Simulation summary

Q: What does r2SCAN+D3(BJ) give for the (100) facet of CdGeK2Se4 (No. 121) (7.9 Å thick film)?
A: The IP is 6.03 eV.

Task: estimate the DFT (PBEsol) result for the (11-20) surface of Na2SrO2 (P-3m1) (9.4 Å film).
Answer: IP 3.59 eV

Q: What does DFT (PBEsol) give for Cr3Mn2RbS8 (No. 8)?
A: The D(E) averaged from about 0.4 eV below to about 0.4 eV above EF is 0.502 states/eV per atom, the spin polarization ratio near the Fermi energy is -27.43 %, the maximum local spin moment is 2.737 μ_B and the mixing energy relative to RbCr5S8 and RbMn5S8 in the C2/m structure is 10.77 meV atom⁻¹.

Task: estimate the PBEsol+DMFT result for Pd2SnTi2 (No. 166).
Answer: largest long-lived d-shell local moment in the paramagnetic state 0.505 μ_B, highest instantaneous on-site magnetic moment of the d electrons 1.704 μ_B and quasiparticle mass enhancement 1.464

Task: estimate the MACE-MPA-0+D3(BJ) (machine-learned potential) result for cubic inverse perovskite Ca3GeO.
Answer: VRH shear modulus G 48.01 GPa, Young's modulus E in the Hill approximation 113.8 GPa, elastic stiffness coefficient c11 118.6 GPa, elastic stiffness coefficient c12 30.96 GPa, elastic stiffness coefficient c44 51.02 GPa and Hill-averaged Poisson ratio 0.185

Task: estimate the HSE06 hybrid DFT result for a neutral cadmium vacancy (VCd) (site 4 of 4) in Cd6SSe5 (No. 65) (24-atom simulation cell).
Answer: D(E) averaged from about 0.4 eV below to about 0.4 eV above EF 0.459 states/eV per atom

Q: What does PBEsol+D3(BJ) give for germanium on the nitrogen site (GeN) in Ca2LiNSe (No. 123) (1/8 substitution) (remark: doubtful: it includes the strain energy of another functional's geometry)?
A: The ΔE_sub is 5.19 eV.

Task: estimate the DFT (PBEsol) result for a slab cut parallel to the (110) plane of B2Ru (≈7 Å thick, B → Al substitution at the outermost B sites).
Answer: D(E) averaged from about 0.2 eV below to about 0.2 eV above EF 0.213 states/eV per atom

Task: estimate the AK13 result for carbon on the nitrogen site (CN) (site 2 of 8) in AlGa2In5N8 (No. 156) (1/24 substitution).
Answer: calculated widest band gap in the vicinity of the Fermi level 0.452 eV and calculated electronic gap between occupied and empty levels 0.000 eV

Q: What does SevenNet-0 (machine-learned potential) give for manganese on the scandium site (MnSc) in IrNi3Sc2 (No. 166) (1/8 substitution)?
A: The ΔE_sub is 1.75 eV.

Task: estimate the N12 result for CuPd2Ta (No. 123).
Answer: D(E) averaged from about 0.4 eV below to about 0.4 eV above EF 0.594 states/eV per atom

Q: What does SG4 give for a neutral N interstitial in La3Ni2N3P2 (I4/mmm) (50-atom cell, from the pure elements) (remark: doubtful: it includes the strain energy of another functional's geometry)?
A: The ΔEf is 0.11 eV.

Q: What does r2SCAN meta-GGA give for the (010) facet of Nb3Ti3Zr (No. 11) (11.8 Å thick film)?
A: The surface formation energy is 1.99 J/m2.

Q: What does DFT-LDA give for arsenic on the selenium site (AsSe) in SeSn4Te3 (No. 65) (1/4 substitution) (remark: doubtful: it includes the strain energy of another functional's geometry)?
A: The ΔE_sub is 0.90 eV.

Task: estimate the DFT (PBEsol) result for a neutral ruthenium-on-tantalum antisite defect (RuTa) in GaMnRuTa (No. 216) (32-site supercell, all Δμ = 0 relative to the elemental phases).
Answer: ΔEf 1.75 eV

Q: What does r2SCAN meta-GGA give for the (001) facet of N2ScY (No. 141) (13.9 Å thick film)?
A: The conduction band minimum below the vacuum level is 2.89 eV.

Q: What does DFT (PBEsol) give for sodium on the silver site (NaAg) in AgTi2 (No. 139) (11.1% Na substitution)?
A: The D(E) averaged from about 0.4 eV below to about 0.4 eV above EF is 0.850 states/eV per atom.

Task: estimate the r2SCAN meta-GGA result for Nb substituting for Ta in TaAs (I41md) (1 in 18).
Answer: length of lattice vector a 3.438 Å, lattice parameter c 11.76 Å, mean dopant–neighbour distance over the 6 closest atoms 2.619 Å and change in cell volume per atom 0.083 %

Task: estimate the SOGGA result for a neutral scandium vacancy (VSc) in BiSb2Sc4 (No. 122) (28-site supercell, all Δμ = 0 relative to the elemental phases) (remark: doubtful: it includes the strain energy of another functional's geometry).
Answer: ΔEf 1.55 eV

Task: estimate the r2SCAN meta-GGA result for a neutral iron-on-germanium antisite defect (FeGe) in FeGe2Hf6 (No. 157) (27-atom simulation cell).
Answer: mean radial shift ⟨Δr⟩ of the defect's first neighbours (negative if inward) -0.034 Å and maximum change in position of a host atom 0.141 Å

Q: What does HSE06 hybrid DFT give for the (001) surface of UPb2TeO8 (P21/c) (4.0 Å film)?
A: The surface formation energy is 0.58 J/m2.

Task: estimate the MACE-MPA-0 (machine-learned potential) result for chlorine on the bromine site (ClBr) in Br4I2PdRb2 (No. 139) (1/16 substitution).
Answer: ΔE_sub -0.26 eV

Q: What does PBEsol+DMFT give for Co5Fe2Ir (No. 139)?
A: The largest long-lived d-shell local moment in the paramagnetic state is 2.407 μ_B and the highest instantaneous on-site magnetic moment of the d electrons is 2.681 μ_B.

Q: What does DFT (PBEsol) give for TaNb2VC2 (P3m1)?
A: The elastic stiffness coefficient c44 is 61.96 GPa, the Hill-averaged Poisson ratio is 0.325, the longitudinal acoustic velocity (polycrystalline average) is 6.226 km/s, the S-wave velocity of the polycrystalline material is 3.170 km/s and the elastic Debye temperature θD is 449.6 K.